bare W(110) slab, reaction [C2H5O]* + HfCl4 → Cl* + [C2H5O]HfCl3 at a full inhibitor layer of ethanol (bound by EtOH → C2H5O* + ½ H2; 6.7 per nm²), less one molecule per cell,, 1.48 nm² slab cell, gas phase at 10 Pa
functional: transition-state theory on r2SCAN+rVV10
remark: not checked against measurements; from a constrained structure, not a true saddle; the reference layer relaxed to a lower form; the top may be a constrained point on the way into the layer; with estimated vibrations
log10 of the prefactor of the reaction from the adsorbed state in s⁻¹ at 250 °C: 11.8
decadic logarithm of the rate coefficient in s⁻¹ for reaction out of the adsorbed state at 250 °C: 2.3

amorphous SiO<sub>2</sub> with 4.1 OH/nm², reaction [C6H4N3]* + Hf(NMe2)4 → NMe2* + [C6H4N3]Hf(NMe2)3 (Hf(NMe2)4 = tetrakis(dimethylamido)hafnium) at a full inhibitor layer of benzotriazole (bound by benzotriazole + OH* → C6H4N3* + H2O; 2.1 per nm²), 1.45 nm² slab cell, gas phase at 10 Pa
functional: transition-state theory on r2SCAN+rVV10
remark: not checked against measurements; an unconfirmed saddle; one patch of a glass that a learned potential made; the slab has a lower form; with estimated vibrations
log10 of the prefactor of the reaction from the adsorbed state in s⁻¹ at 250 °C: 10.5
decadic logarithm of the rate coefficient in s⁻¹ for reaction out of the adsorbed state at 250 °C: 2.9